Computed values

Compound, Symmetry, Case, Functional, Theoretical band gap [eV]
Mn2TaGe, "Fm-3m, no. 225", -, HSE, 0.0
(11-20)-oriented NiRhRu4 surface, "P3m1, no. 156", 8.0 Å thick layer, r2SCAN+rVV10, 0.0
(010)-oriented Cd4SSe3 surface, "C2/m, no. 12", 3.9 Å thick layer, GGA-PBEsol, 0.9
(100)-oriented Cu4Ag3 surface, "I4/mmm, no. 139", 5.7 Å thick layer, HSE12s, 0.0
(100)-oriented ZnRhSr surface, "P4/nmm, no. 129", 4.5 Å thick layer, HSE03, 0.0
Ru2MoNb3, -, "slab model of the (010) surface, approximately 13 Å thick, {110} in cubic notation, with rhodium replacing the outermost ruthenium", HSE, 0.0
GaZn4Au, "P4/mmm, no. 123", -, HISS, 0.0
CdC4N2H4Cl2, C2/m, "(100) surface, 11.5 Å film", HISS, 4.3
ZnCaSiGeN4, "I-4, no. 82", -, HSE, 3.6
W3Ta4, "Fmmm, no. 69", -, r²SCAN, 0.0
WNbS2Te2, "Cm, no. 8", "2D sheet, thickness 1 layer", HSE06+D3(BJ), 0.0
(001)-oriented Ni3Ru4 surface, "C2/m, no. 12", 22.8 Å thick layer, HSE, 0.0
(100)-oriented Mo2V5 surface, "C2/m, no. 12", 13.4 Å thick layer, vdW-DF2, 0.0
Pt2Ta, -, "slab model of the (001) surface, ~8 Å thick ({11-20} of the parent hexagonal lattice)", HSE03, 0.0
Sc2Sr2BaO6, "I4/mmm, no. 139", -, HSE, 3.4
(010)-oriented CuNiRu surface, "Imm2, no. 44", 9.0 Å thick layer, GGA-PBEsol, 0.0
(110)-oriented CuRuNb surface, "I4mm, no. 107", 4.6 Å thick layer, r2SCAN+D3(BJ)-ATM, 0.0
ScY4As5, "I4/m, no. 87", -, HSE, 0.0
(11-20)-oriented Al2AgAu2Mg surface, "P-3m1, no. 164", 9.0 Å thick layer, HSE12, 0.0
RuIrCu, P4/nmm, "(101) surface, 10.4 Å film", GGA-PBEsol, 0.0
barium cobaltate (BaCoO3), "Cmcm, no. 63", -, HISS, 3.0
In5GaP6, Pm, -, DSH, 1.4
Cu4Y3Si2, "C2/m, no. 12", -, HSE, 0.0
Ru4Ni, Immm, "(001) surface, 6.5 Å film", LDA, 0.0